DFT results

hybrid DFT (HSE06) predicts that V_H⁰ in trigonal Rb2MgFeH6 [#164] (60-atom cell) has a mean outward shift of the defect site's first shell of neighbours of 0.146 Å and a largest shift of a host atom of 0.258 Å.

hybrid DFT (HSE06) predicts that V_As⁰ in monoclinic BaScAsO5 [#15] (32-atom cell) has a mean outward shift of the defect site's first shell of neighbours of 0.852 Å and a largest shift of a host atom of 1.198 Å.

DFT (r2SCAN) gives Yb_Cd⁰ in cubic YbCu4Cd [#216] (24-atom cell) a mean outward shift of the defect site's first shell of neighbours of 0.022 Å and a largest shift of a host atom of 0.077 Å.

DFT (r2SCAN) predicts that Zn_Au⁰ (site 5 of 5) in tetragonal Au12AgZn3 [#123] (32-atom cell) has a mean outward shift of the defect site's first shell of neighbours of -0.052 Å and a largest shift of a host atom of 0.281 Å.

DFT (r2SCAN) predicts that Al_Pt⁰ in rhombohedral Ba2Pt6AlP [#166] (30-atom cell) has a mean outward shift of the defect site's first shell of neighbours of -0.040 Å and a largest shift of a host atom of 0.288 Å.

DFT (r2SCAN) predicts that V_N⁰ in tetragonal TiMoN [#129] (24-atom cell) has a mean outward shift of the defect site's first shell of neighbours of 0.035 Å and a largest shift of a host atom of 0.161 Å.

DFT (r2SCAN) predicts that Zr_Mn⁰ in monoclinic Na2MnZrSe4 [#10] (32-atom cell) (remark: not the ground state) has a mean outward shift of the defect site's first shell of neighbours of -0.007 Å and a largest shift of a host atom of 0.064 Å.

DFT (r2SCAN) gives V_Ru⁰ (site 2 of 4) in rhombohedral Ti2Ru4PtAl3 [#160] (30-atom cell) a mean outward shift of the defect site's first shell of neighbours of -0.027 Å and a largest shift of a host atom of 0.104 Å.